{"formula": "Cs2MgI4", "sg": "I4/mmm", "case": "(100) surface, 14.5 Å film", "xc": "DFT-LDA", "ionisation energy [eV]": 5.3}
{"formula": "orthorhombic Ni4Zr3Si4", "sg": "Immm", "case": "neutral Zr vacancy (12-fold site), 33-atom supercell, referenced to the pure elements", "xc": "r²SCAN", "defect formation energy [eV]": 4.4}
{"formula": "(100) tetragonal NiTiSrAs2 surface", "sg": "I-4m2", "case": "5.9 Å slab", "xc": "r²SCAN", "average distance from each atom to its closest neighbor [Å]": 2.552, "slab thickness d between the centres of the outermost atoms [Å]": 4.376, "shortest interatomic contact [Å]": 2.317}
{"formula": "YZn2Sn2", "sg": "Cmcm", "xc": "GGA-PBEsol", "remark": "doubtful", "density of states within about 0.2 eV of the Fermi energy [states/eV per atom]": 0.243}
{"formula": "Cu3Au-type SnPd3", "case": "Pb on the Sn site, sublattice concentration 1/8", "xc": "HSE", "computed highest occupied to lowest unoccupied eigenvalue gap [eV]": 0.000}
{"formula": "orthorhombic AlZr3O", "sg": "Cmcm", "case": "neutral H at an interstitial site, 30-atom supercell, referenced to the pure elements", "xc": "GGA-PBEsol", "defect formation energy [eV]": -0.7}
{"formula": "cubic AlV3", "sg": "Pm-3n", "case": "Ir on the Al site, sublattice concentration 1/8", "xc": "SOGGA", "density of states within about 0.4 eV of the Fermi energy [states/eV per atom]": 1.319, "maximum spin magnetic moment on a single atom [μ_B]": 0.000}
{"formula": "monoclinic Au3CuPd", "sg": "Cm", "xc": "GGA-PBEsol", "mean atomic volume [A^3/atom]": 16}
{"formula": "(110) orthorhombic TaYN2O surface", "sg": "Pmc2_1", "case": "9.0 Å slab", "xc": "r2SCAN+rVV10", "ionisation energy [eV]": 4.6}
{"formula": "(110) tetragonal PdPt8 surface", "sg": "I4/mmm", "case": "17.6 Å slab", "xc": "GGA-PBEsol", "surface energy [J m-2]": 2.3}
{"formula": "monoclinic HgIn4Te3", "sg": "P2/c", "xc": "GGA-PBEsol", "density of states within about 0.4 eV of the Fermi energy [states/eV per atom]": 0.378}
{"formula": "La3Ni2N3P2", "sg": "I4/mmm", "case": "(100) surface, 7.5 Å film", "xc": "GGA-PBEsol", "surface energy [J m-2]": 1.5}
{"formula": "trigonal GaSrNaF6", "sg": "P312", "xc": "r²SCAN", "ΔHf [eV/atom]": -3.4}
{"formula": "Pd2CuSn", "sg": "P4/mmm", "xc": "r²SCAN", "density of states within about 0.4 eV of the Fermi energy [states/eV per atom]": 0.457}
{"formula": "Ru5Co3", "sg": "P3m1", "xc": "HSE", "density of states within about 0.2 eV of the Fermi energy [states/eV per atom]": 0.527, "spin polarization ratio near the Fermi energy [%]": -17.25, "maximum spin magnetic moment on a single atom [μ_B]": 2.171}
{"formula": "Cu3AlTe4", "sg": "I-42m", "case": "neutral Al vacancy, 32-atom cell, from the pure elements", "xc": "optB88-vdW", "remark": "doubtful: it includes the strain energy of another functional's geometry", "defect formation energy [eV]": 2.4}
{"formula": "In2AlN3", "sg": "P-3m1", "xc": "mTASK", "computed Eg^dir [eV]": 2.051}
{"formula": "trigonal Zn3HgCd2S6", "sg": "P3m1", "case": "Cu on the Zn site (site 1 of 3), sublattice concentration 1/12", "xc": "r2SCAN+D3(BJ)-ATM", "remark": "doubtful: the moment doesn't fit the electron count, so bands are partly filled on this k-mesh", "total spin magnetic moment of the cell [μ_B]": 0.778, "maximum spin magnetic moment on a single atom [μ_B]": 0.321}
{"formula": "B3P2As", "sg": "P3m1", "case": "(11-20) surface, 9.8 Å film", "xc": "HSE", "computed Eg^dir [eV]": 1.667}
{"formula": "MgScIrNi", "sg": "F-43m", "case": "(110) surface, 4.4 Å film", "xc": "r2SCAN+rVV10", "WF [eV]": 3.6}
{"formula": "Mn3Fe5", "sg": "R-3m", "xc": "GGA-PBEsol", "remark": "not the ground state; doubtful", "length of lattice vector a [Å]": 2.421, "c [Å]": 47.51, "density [g cm⁻³]": 9.170, "average distance from each atom to its closest neighbor [Å]": 2.414, "shortest interatomic contact [Å]": 2.408}
{"formula": "HfZrS2Te2", "sg": "C2/m", "case": "sheet, 1 layer", "xc": "r2SCAN+SOC", "density of states within about 0.2 eV of the Fermi energy [states/eV per atom]": 0.110}
{"formula": "RbCu2I3", "sg": "Pnma", "case": "(001) surface, 16.6 Å film", "xc": "HSE12s", "conduction band minimum below the vacuum level [eV]": 2.5}
{"formula": "RhNiSi2", "sg": "P4mm", "case": "Co substituting for Ni, 1 in 8", "xc": "SOGGA", "density of states within about 0.4 eV of the Fermi energy [states/eV per atom]": 0.449}
{"formula": "(11-20) rhombohedral TiZrHf2N4 surface", "sg": "R-3m", "case": "4.7 Å slab", "xc": "r²SCAN", "density of states within about 0.2 eV of the Fermi energy [states/eV per atom]": 0.612}
{"formula": "(110) tetragonal Ni2PtFe2Mn surface", "sg": "P4mm", "case": "5.6 Å slab", "xc": "r²SCAN", "remark": "not the ground state", "computed energy band gap [eV]": 0.0}
{"formula": "Ca2NiSn2", "sg": "C2/m", "case": "neutral Ni vacancy, 30-atom cell", "xc": "r²SCAN", "average outward relaxation of the first-neighbor shell around the defect [Å]": 0.092, "maximum displacement of a host atom from its unrelaxed position [Å]": 0.116}
{"formula": "Sc3Zn4Si2", "sg": "P-62m", "case": "(10-10) surface, 11.1 Å film", "xc": "HSE", "remark": "doubtful: it includes the strain energy of another functional's geometry", "surface energy [J m-2]": 1.6}
{"formula": "CaC2-type yttrium dicarbide", "case": "B on the C site, sublattice concentration 1/16", "xc": "HISS", "density of states within about 0.4 eV of the Fermi energy [states/eV per atom]": 0.213}
{"formula": "(110) tetragonal Al4NiIr2Ru surface", "sg": "P4mm", "case": "10.5 Å slab", "xc": "optB86b-vdW", "density of states within about 0.2 eV of the Fermi energy [states/eV per atom]": 0.423}
{"formula": "rhombohedral Hf3S2SeTe3", "sg": "R3", "case": "2D slab, 4-layer", "xc": "HSE06+D3(BJ)", "remark": "doubtful: the run may have ended in a false, metastable or unconverged electronic or spin state", "computed Eg^dir [eV]": 0.916}
{"formula": "orthorhombic BiPtSe", "sg": "Pmn2_1", "xc": "r²SCAN", "remark": "doubtful: the average over energy may be far from the value at the Fermi level itself, and can even change the other way", "density of states within about 0.4 eV of the Fermi energy [states/eV per atom]": 0.445}